Simulation summary

formula & space group & theory & remark & energy of mixing from CoNi and CoFe in the P-6m2 structure [meV/atom] \\
\hline
Co₄Fe₃Ni & P6̄m2 & MEAM (force field) & doubtful: the cell and its end members may not have kept one structure & -11.39 \\
Co₄FeNi₃ & P6̄m2 & WC & doubtful: it includes the strain energy of another functional's geometry & -39.62 \\